{"formula": "(001)-oriented TmPd2Si2 surface", "sg": "I4/mmm", "case": "terminated by half a plane of Tm over Si", "xc": "r²SCAN", "shift of the outer Tm atoms toward the vacuum, relative to the slab midplane [Å]": -0.38}
{"formula": "(001)-oriented α-strontium pyrophosphate surface", "case": "terminated by SrO2 over P", "xc": "r²SCAN", "shift of the outer Sr atoms toward the vacuum, relative to the slab midplane [Å]": -0.41}